Computed values

Formula & Symmetry & System & Functional & Remark & Result \\
\hline
CoTe5 & P2/m & - & HISS & doubtful: it relaxed to a cell whose proportions differ from the given one's by over 8% & lowest optical phonon at the zone centre (negative if imaginary) -98.71 cm⁻¹ \\
BeInAlTeSe3 & P1 & at 6 GPa & PBEsol & - & lowest optical phonon at the zone centre (negative if imaginary) 64.80 cm⁻¹; mean electronic relative permittivity 8.327; long-wavelength refractive index (mean over directions) 2.886 \\
TiSeTe & P-3m1 & on the lattice of HfSeTe & rVV10 & - & lowest optical phonon at the zone centre (negative if imaginary) -39.90 cm⁻¹ \\
GeSi$_{10}$C & #156 & +1.5% biaxial strain in the (11-20) plane & PBEsol & doubtful: differences from other cells or methods may come from unequal k-meshes, smearings or other settings & lowest optical phonon at the zone centre (negative if imaginary) 64.93 cm⁻¹ \\
RbScTe$_2$ & #166 & +1% uniaxial strain along [1-100] & PBEsol & - & lowest optical phonon at the zone centre (negative if imaginary) 67.09 cm⁻¹ \\
LaSCl & Pnma & - & PBEsol & - & lowest optical phonon at the zone centre (negative if imaginary) 50.34 cm⁻¹; mean lattice thermal conductivity at 300 K 1.832 W/(m K); mean lattice thermal conductivity at 300 K with a single isotope of each element 1.837 W/(m K) \\
TaVTi$_4$Ga$_2$ & #139 & - & r2SCAN & - & lowest optical phonon at the zone centre (negative if imaginary) 95.86 cm⁻¹ \\
Si$_5$C$_3$Ge$_2$ & #119 & +1.6% biaxial strain in the (001) plane & PBEsol & - & lowest optical phonon at the zone centre (negative if imaginary) 73.11 cm⁻¹ \\
GePb10C & P3m1 & - & PBEsol & - & lowest optical phonon at the zone centre (negative if imaginary) 10.55 cm⁻¹ \\
NaAl$_2$S$_3$I & #8 & - & r2SCAN & - & lowest optical phonon at the zone centre (negative if imaginary) 38.97 cm⁻¹; mean electronic relative permittivity 3.700; long-wavelength refractive index (mean over directions) 1.924 \\
Ba$_6$Sr$_2$MgCa$_3$ & #44 & +0.75% uniaxial strain along [100] & PET-MAD-S 1.6 (machine-learned potential) & - & lowest optical phonon at the zone centre (negative if imaginary) 22.20 cm⁻¹ \\
Sc$_2$SiGeO$_7$ & #8 & -1.5% biaxial strain in the (001) plane & r2SCAN & - & lowest optical phonon at the zone centre (negative if imaginary) 118.3 cm⁻¹; mean electronic relative permittivity 3.454; long-wavelength refractive index (mean over directions) 1.859 \\
PtNi$_7$ & #225 & - & PBEsol & - & lowest optical phonon at the zone centre (negative if imaginary) 112.9 cm⁻¹ \\
LuTaO$_4$ (lutetium orthotantalate) & #63 & - & SevenNet-0 (machine-learned potential) & - & lowest optical phonon at the zone centre (negative if imaginary) 82.93 cm⁻¹ \\
SiBiTe$_3$ & #148 & - & LDA & - & lowest optical phonon at the zone centre (negative if imaginary) 31.57 cm⁻¹ \\
TaRh2B4 & Immm & -1.5% uniaxial strain along [001] & r2SCAN & - & lowest optical phonon at the zone centre (negative if imaginary) 107.7 cm⁻¹ \\